At the r2SCAN level, the 121Sb Mössbauer resonance in trigonal ZrTiCSb [P-3m1] shows a Sb isomer shift δ (vs. InSb) of 0.06 mm/s, a Mössbauer quadrupole coupling of antimony of 10.52 mm/s, a principal EFG component Vzz at the Sb site of -24.0 ×10²¹ V/m² and an EFG asymmetry parameter η at the Sb site of 0.00. At the r2SCAN+U shifted to the HSE06 gap level, BaFe2(P2O7)2 [P-1] shows a threshold energy for direct absorption of 1 per micrometer of 4.20 eV, a calculated offset of the absorption onset above the band gap of 0.05 eV, a threshold energy for direct absorption of 10 per micrometer of 4.30 eV, a direct absorption coefficient at 589 nm of 0.00 per μm and an ideal solar cell efficiency for a 0.5 μm thick absorber with direct absorption only of 0.0 %. According to r2SCAN+rVV10, monoclinic Rb5KBr6 [C2/m] has a calculated minimum vertical gap between the valence and conduction bands of 4.88 eV. At the r2SCAN level, orthorhombic Sc3Au4Ge2Si2 [Immm] shows a calculated energy gap including spin-orbit interaction of 0.00 eV.